Computed values

Within DD-PBE0 on HSE06 geometries, B on Si's site next to Mg on Si's site in 4H-SiC (P63mc) (4H polytype, charge +1, spin 1, on the quasi-cubic site of Si and the quasi-cubic site of Si, about C1 symmetry, nucleus: C with 3 Si at 1.86 to 1.87 Å and 1 Mg at 2.19 Å, 3.37 Å from the atom with the most spin) is found to have an isotropic ¹³C hyperfine coupling constant of 19.4 MHz, a ¹³C anisotropic hyperfine parameter b (A∥ = a + 2b) of 18.7 MHz and a net spin within the atom's Voronoi cell of 0.403 electrons.
Sb on a Si site at the Si-terminated CoSi2(111)/N-terminated wurtzite AlN(000-1) coincidence interface (1 solute per 1.10 nm², 9:13 surface unit cell match, twist angle 13.9°, AlN strain 0.7% and 0.7%) was studied in DFT-PBEsol (remark: not checked against measurements; an idealized interface, with no sites tried inside the AlN), where its E_seg at the most stable segregation site, relative to a substitutional site in bulk CoSi2 (negative if bound) equals -1.16 eV.
the process NH2OH + SiH2(GeH3)2 → SiH(GeH3)2(ONH2) + H2 in the aqueous phase (un-ionized molecules at 1 M in pure water, without explicit solvation) was studied in ωB97M-V/SMD//B3LYP-D4 (remark: checked against only a few measurements), where its ΔG_rxn at 25 °C equals -37.0 kJ mol⁻¹ and its electronic energy difference ΔEel (products minus reactants) equals -36.0 kJ mol⁻¹.
An In atom (bonded to 6 O; 3.92 Å from the defect) at an O vacancy holding one H (charge -1; as H on metal; the missing O was bonded to 1 In, 1 Ga and 2 Zn; nearest metals Zn at 1.8 Å, Zn at 1.9 Å, Ga at 2.1 Å, In at 2.4 Å and In at 3.4 Å) in a-InGaZnO (In:Ga:Zn = 2:3:1) was studied in HSE06 on r2SCAN geometries (remark: such values missed their lab check, which had only other elements; a learned potential made the glass; metals trap two of the electrons, and in HSE06 such forms are almost never as stable as charge +1; the sign means little, as η is near 1), where its indium-115 quadrupolar coupling C_Q equals -301 MHz.
Within PBE0-D3(BJ)//ωB97X-D3(BJ), the reactant complex of the gas-phase protolysis Pt(CH3O)(MeCp)(CH3)2 + CH3OH → Pt(CH3O)2(MeCp)(CH3) + CH4 (spin-zero state) (remark: not checked against measurements) is found to have a ΔH(298 K) relative to separated reactants of -46.6 kJ mol⁻¹.
The La-La pair (La_Zr–La_Zr) in zirconium(IV) silicate (ZrSiO4) (I41/amd) (charge +2, spin 2, about C2 symmetry, nucleus: O with 1 Si at 1.67 Å and 2 Zr at 2.24 to 2.32 Å, 5.67 Å from the atom with the most spin, mean of 2 alike) was studied in r2SCAN on HSE06 geometries (remark: the defect's images may have set the spin's place), where its ¹⁷O quadrupolar coupling constant CQ equals -4.48 MHz and its net spin within the atom's Voronoi cell equals 0.375 electrons.
C diffusion along the coincidence interface of Ru(0001) with Si-terminated 3C-SiC(111) (matched at 4:3 surface cells, rotated by 30°, SiC strained by 1.4% and 1.4%) was studied in RPBE (remark: the same calculation in r2SCAN missed its lab check; an idealized interface), where its relative energy of substitutional C, referenced to the most stable C state there equals 1.22 eV and its energy penalty for interstitial occupancy by C relative to its most stable state there equals 0.00 eV.
Ti dissolved interstitially in a-SiCN:H with 39% H (q = 0, mean over supercells) was studied in DFT-r2SCAN (remark: the glass is a bond-switching model), where its QTAIM charge of Ti at the transition state of migration equals 1.39 e, its total magnetization at the diffusion saddle point equals 0.5 μB, its nearest-neighbour distance of Ti at the migration saddle point equals 1.81 Å and its transition-state strain energy of the glass matrix for migration equals 5.40 eV.
Within DFT-HSE06, the F-Zr pair (F_O–Zr_Sc) in C-type scandium sesquioxide (lowest formation energy configuration for each q) (remark: the supercell may bias an open shell's anisotropy; not checked against measurements) is found to have a biaxial strain coefficient of the defect formation energy ((001) plane, tensile positive), lowest value over all orientations, charge state -1, Fermi energy at the valence-band edge of -136 meV/%, a biaxial strain coefficient of the defect formation energy ((001) plane, tensile positive), highest value over all orientations, charge state -1, Fermi energy at the valence-band edge of -122 meV/%, a lowest slope of formation energy vs. tensile strain among defect orientations, uniaxial stress along [110], charge -1, Fermi level at the valence band maximum of -67 meV/% and a max. dE_f/dε over orientations (uniaxial stress ∥ [110], tensile ε > 0, q = -1, EF = E_VBM) of -36 meV/%.
One HF molecule in As2Se3 in the amorphous state (at the bottleneck of one simulation cell, centered 2.19 Å from the nearest atom of the unperturbed glass, shortest guest–host contact H···Se 2.60 Å) was studied in r2SCAN+rVV10 (remark: a learned potential made the glass; the gas only turns or shifts at the saddle; a lower path may be missing), where its hop distance over the barrier equals 0.5 Å, its largest net atomic displacement in the glass network on barrier crossing equals 0.4 Å, its Em of that single hop from its higher-energy site (coarser settings) equals 0.01 eV and its migration energy Em for that individual jump from its deeper side, computed with coarser settings equals 0.09 eV.
Within TASK, Si on Al's site near the interface of amorphous Al2O3 on amorphous InGa3Zn2O8 (1.9 Å into the amorphous Al2O3 from interface 2, at a site bonded to 4 O) (remark: one site in one model; shallow levels aren't counted) is found to have a stable defect charge from VBM to CBM of amorphous InGa3Zn2O8 of 1 e.
Within DFT (LDA), Mg,W-codoped polar orthorhombic Hf0.5Zr0.5O2 (Pca2₁) with 6.25% Mg and 6.25% W on the cation sites (zero pressure, single Hf14Zr14Mg2W2O64 SQS realization, uniform (no nucleation or domain walls) switching through the tetragonal phase) (remark: not checked against measurements; the tetragonal structure is distorted) is found to have a ferroelectric switching barrier of 43.9 meV per formula unit, a reaction energy of polarization switching, E_final − E_initial, without dopant rearrangement of -3.2 meV per formula unit and a switched charge density along c divided by two (Ps) of 56.2 μC/cm².
Within RPBE on rescaled PBEsol geometries, a kink in the step along [1-11] on the (110) surface of Mo (Im-3m) (unreconstructed, from the vicinal (13 11 -4) and (11 7 -2) surfaces with kinks 9.0 and 7.2 Å apart and terraces 9.2 and 8.6 Å wide, mean of its two sorts of kink) (remark: the same calculation in r2SCAN+rVV10 missed its lab check) is found to have an estimated mean kink–kink distance for noninteracting thermal kinks at T = 25 °C of 4400 nm.
oxygen vacancy with 2 incorporated fluorine atoms near the interface of amorphous HfO2 on amorphous In2O3 (z = 6.5 Å into amorphous In2O3, with z = 0 at interface 1) was studied in DFT-r2SCAN (remark: one site in one model; a lower structure may be missing; its depth differs with its charge; not checked against measurements), where its energy gained by binding 2 separate interstitial F atoms from 5.8 Å into a-In2O3 (positive if bound), EF at the top of the a-In2O3 valence band equals 2.51 eV.
Ba on Hf's site next to Ti on Hf's site in monoclinic HfO2 (P21/c) (charge -3, spin 1/2, about C1 symmetry, nucleus: Hf with 7 O at 2.03 to 2.26 Å, 3.34 Å from the atom with the most spin) was studied in DD-PBE0 on HSE06 geometries, where its net spin within the atom's Voronoi cell equals 0.004 electrons.
Within ωB97M-V/SMD//B3LYP-D4, the second intermediate in the aqueous cleavage of the Mo-O bond of MoO2(OH)-OMoO2OH (a cluster model of MoO3) by HF (6 further explicit waters, etchant at 1 mol/L, a path on which the metal first binds the new group; at this point: with the bond whole and a new group other than water on the metal) is found to have a Mo-O WBO (bond to leaving group) of 0.64, an IAO partial charge of the central Mo of 1.94 e, a leaving O atom charge (IAO) of -0.81 e and a Wiberg bond index (WBI) for the new Mo-F bond of 0.58.